Calculated properties

According to HSE, Fe7Sb10O18Br8 [P-1] has a calculated E_gap of 2.66 eV. At the r2SCAN+rVV10 level, K8SnP4 [Fd-3m] shows a calculated min. direct gap (incl. SOC) of 0.45 eV. According to HSE, Cs4Al2S5 [P-1] has a calculated Eg^dir of 4.09 eV and a calculated band gap with SOC of 4.09 eV. According to r²SCAN, Zr5Ru6Zn [Immm] has a formation energy per atom of -0.63 eV/atom.